Formula & Case & Functional & Remark & W 4f7/2 binding energy (referenced to the Fermi level, calibrated to one measured line) [eV] & Tungsten 4f7/2 core-electron binding energy shift (ΔCEBE) from the same level in the substrate [eV] & W 4f7/2 core-level shift excluding final-state screening, relative to the same line of the substrate [eV] & W 4f7/2 final-state shift vs. the substrate line [eV] \\
\hline
bare W(110) & surface W atom (bonded to 10 W, and to 2 C and W of the adsorbate; 0.1 Å above the adsorbate-free surface's top heavy atom) beside intact adsorbed W(CO)6, coverage 0.88 per nm² & r²SCAN ΔSCF on r²SCAN+rVV10 geometries & its lab check passed, but had no case like this; partly dissociated, with a bond stretched by over 18%; at best metastable, as a reacted form is lower & 31.45 & 0.06 & 0.15 & -0.09 \\